Co4PdFe in Cm by hybrid DFT (HSE06) (remark: doubtful: it includes the strain energy of another functional's geometry) -> E_f -0.1 eV atom⁻¹
NaGaGeSe4 in I-4 by GAM -> E_f -0.6 eV atom⁻¹